Computed values

Sn on Se's site in MgZn7Se8 (F-43m) (an ordered alloy, on the 16e site with 4 Zn neighbours at a mean 2.47 Å) was studied in r2SCAN (remark: this charge state isn't settled), where its distance from the Sn atom to its nearest neighbour, Zn (charge +2) equals 2.73 Å, its displacement of the Sn atom from the lattice site (charge +2) equals 0.55 Å, its distance from the Sn atom to its nearest neighbour, Zn (charge +1) equals 2.75 Å and its displacement of the Sn atom from the lattice site (charge +1) equals 0.01 Å.